| formula | case | theory | remark | reacting N-H distance at the transition state [angstrom] | reacting O-H distance at the transition state [angstrom] | reacting Hf-O distance at the transition state [angstrom] |
|---|---|---|---|---|---|---|
| amorphous HfO2 with 6.7 OH per nm² | reaction Hf(NEtMe)4 → HfC12H32N4(H)* (in which the surface's O-H bond parts, with what it took from the surface in brackets; Hf(NEtMe)4 = tetrakis(ethylmethylamido)hafnium) at a full inhibitor layer of aniline (bound by aniline + OH* → C6H6N* + H2O; 4.2 per nm²), less one molecule per cell,, 1.19 nm² cell | r²SCAN+rVV10 | one patch of a glass that a learned potential made | 1.44 | 1.14 | 4.32 |